Simulation summary

A surface Mo atom (bonded to 10 Mo, and to Cl of the adsorbate; 0.1 Å above the adsorbate-free surface's top heavy atom; one of 4 alike) beside intact adsorbed Si2Cl6 on uncovered (110) face of molybdenum (adsorbed at a surface density of 0.89 × 10¹⁴ per cm²) was studied in r2SCAN+rVV10 (remark: at best metastable, as a reacted form is lower), where its shortest Mo–Mo bond length equals 2.67 Å, its largest bond length d(Mo–Mo) equals 3.18 Å and its Mo(surface)-Cl(adsorbate) bond distance equals 2.73 Å.